Computed values

We ran optB88-vdW//rev-vdW-DF2 on the reaction Ir(CH2CHCHCH2)(Cp)* → Ir(CH2CHCCH2)(Cp)* + H* on Ir(111) precovered with 5.6 NH per nm² (1.61 nm² cell) (remark: the same calculation in rev-vdW-DF2 missed its lab check on clean surfaces' barriers; the layer has a lower arrangement that the search missed; counts from the reactant's rearranged layer; the top may be too high, as its layer is in a higher form than the reactant's; the search may have missed a lower arrangement of the layer; it binds differently on the clean surface) and found that its change in apparent activation energy relative to the clean surface, both measured from the gas phase is 0.91 eV.

We ran HSE on the Cl_O defect in a-Ga-Zn-O (Ga/Zn = 5/1) (at an O site originally bonded to Ga at 1.79 Å, Ga at 1.88 Å, Ga at 1.91 Å) (remark: a learned potential made the glass; not checked against measurements; one site in one model; the ion has left its site, so it's more like an interstitial near a neutral vacancy) and found that its (+/−) level's depth below the conduction band minimum is 0.71 eV.

When the surface reaction N2O(ads) → N2(ads) + O(ads) on Cp-covered Ru(0001) (1.9 Cp nm⁻²) (1.59 nm² cell) is calculated with optB88-vdW//rev-vdW-DF2 (remark: not checked against measurements), the reaction energy with each species adsorbed separately is -2.75 eV.

We ran transition-state theory with Eckart tunneling on PBE0-D3(BJ)//ωB97X-D3(BJ) on the gas-phase addition WO2Cl2 + SiCl(CH3)3 → WO(Si(CH3)3(O))Cl3 (remark: not checked against measurements; may be far slower at low pressure) and found that its base-10 logarithm of the limiting high-pressure rate constant k∞ in cm³ molecule⁻¹ s⁻¹ at 100 °C is -24.2, its base-10 logarithm of the limiting high-pressure rate constant k∞ in cm³ molecule⁻¹ s⁻¹ at 200 °C is -22.4, its base-10 logarithm of the limiting high-pressure rate constant k∞ in cm³ molecule⁻¹ s⁻¹ at 300 °C is -21.2 and its base-10 logarithm of the limiting high-pressure rate constant k∞ in cm³ molecule⁻¹ s⁻¹ at 400 °C is -20.3.